{"compound": "InGaZnO₄ in a low-density amorphous state at 5.53 g/cm³", "system": "H atom (of a hydroxyl; nearest O at 0.996 and 1.70 Å; its O has Ga at 1.91 Å (which has 4 O), Zn at 2.01 Å (4 O), In at 2.41 Å (6 O)) at interstitial H (charge +1; as a hydroxyl; nearest metals Zn at 2.4 Å, Ga at 2.5 Å, Ga at 2.5 Å, In at 2.6 Å and In at 3.0 Å)", "method": "LAK on r2SCAN geometries", "remark": "such values missed their lab check, which had only other elements; a learned potential made the glass", "quadrupole coupling C_Q of ²H [MHz]": 0.198, "field-gradient asymmetry η": 0.14}